an Ge atom inserted into amorphous Ru$_{50}$Zr$_{50}$ (relaxed from the largest voids, site-averaged) was studied in r²SCAN (remark: a learned potential made the glass), where its Bader partial charge of germanium at rest, not at the saddle point equals -0.86 e, its Ge Bader volume at the local minimum equals 18.9 Å^3, its magnetic moment on Ge at its relaxed site equals 0 Bohr magnetons and its first-neighbour distance of the Ge atom at its local energy minimum equals 2.48 Å. Ge on Si's site next to N on C's site in 4H-SiC (space group P63mc) (4H polytype, charge +1, on the Si site with 4 C at 1.89 to 1.90 Å and the C site with 4 Si at 1.88 to 1.90 Å, atom: Ge with 3 C at 1.93 Å and 1 N at 2.03 Å, part of the defect) was studied in r²SCAN, where its ground-state Bader charge of Ge equals 1.57 e. A surface Ge atom (bonded to 2 Cl, Si and Ge; 2.1 Å below the adsorbate-free surface's top heavy atom) beside intact adsorbed O2 on Si$_{0.5}$Ge$_{0.5}$(100)-(2×1) with the dangling bond of every dimer atom saturated by one Cl (surface concentration Γ = 0.82 nm⁻²) was studied in r²SCAN on r²SCAN+rVV10 geometries (remark: one random arrangement of the alloy; at best metastable, as a reacted form is lower; a bond of the surface opens; less sure, as electrons probably drifted into a level that the hole pulls down), where its Bader charge on Ge in the core-hole state, including the charge of the hole equals 0.34 e. The complex formed by fluorine on the oxygen site and a hydrogen interstitial in quartz-type GeO$_{2}$ (charge 0, atom: Ge with 1 H at 1.49 Å and 3 O at 1.76 to 1.79 Å, 1.5 Å from the defect) was studied in r²SCAN, where its ground-state Bader charge of Ge equals 2.21 e and its Bader charge difference Δq of Ge (defective minus pristine crystal) equals -0.31 e. An added Ge atom in NiSi2 (space group Fm-3m) (having taken the site of one Si, which it pushed off) was studied in r²SCAN, where its QTAIM atomic charge q(Ge) equals 0.00 e, its atomic magnetic moment of germanium equals 0 Bohr magnetons, its Ω$_{rel}$ equals 29.9 Å^3, its d$_{min}$(Ge-Ni) equals 2.37 Å and its d$_{min}$(Ge-Si) equals 2.39 Å. Sb on Ge's site next to interstitial O in diamond-cubic Ge (space group Fd-3m) (at the measured lattice, charge +1, atom: Ge with 1 O at 1.79 Å, 2 Ge at 2.41 to 2.42 Å and 1 Sb at 2.60 Å, 1.8 Å from the defect) was studied in r²SCAN, where its ground-state Bader charge of Ge equals 0.58 e and its Bader charge difference Δq of Ge (defective minus pristine crystal) equals 0.58 e. an Ge atom inserted into amorphous Ta$_{2}$O$_{5}$ (in charge state +4, mean value across supercells) was studied in r²SCAN (remark: a learned potential made the glass), where its Bader charge of Ge at the transition state of migration equals 2.49 e, its total magnetic moment at the transition state of migration equals 0.0 Bohr magnetons, its nearest-neighbour distance of Ge at the migration saddle point equals 1.74 Å and its network deformation energy of the glass in the activated state of the diffusion hop equals 8.65 eV.